Compound, Space group, Case, Method, Remark, Result
orthorhombic W2GeSi3, "Amm2, #38", +0.8% biaxial strain in the (001) plane, PW91, -, theoretical bandgap 0.0 eV
cubic AgNi2Sn, "Fm-3m, #225", -, SevenNet-l3i5 (machine-learned potential), without LO-TO splitting, highest-frequency Γ mode without LO–TO splitting 185 cm^-1
trigonal HfSSe, "P3m1, #156", -, GW (G0W0 from PBEsol), -, theoretical bandgap 1.3 eV
ScInN2, P4/mmm, -, DFT (PBEsol), -, theoretical bandgap 0.6 eV
AgCu2Al, R3m, at 6 GPa, PET-OMAD-S (machine-learned potential), -, cell volume per atom 13 Å³ per atom
wurtzite GaAs, -, -3% biaxial strain in the (0001) plane, MACE-MPA-0 (machine-learned potential), -, lowest zone-center optical phonon frequency (negative if imaginary) 67.06 cm^-1
rhombohedral Co2NiCu, "R3m, #160", -, EAM (force field), without LO-TO splitting, highest-frequency Γ mode without LO–TO splitting 311 cm^-1
orthorhombic AlBN2, "Amm2, #38", at 4 GPa, DFT-LDA, -, cell volume per atom 9 Å³ per atom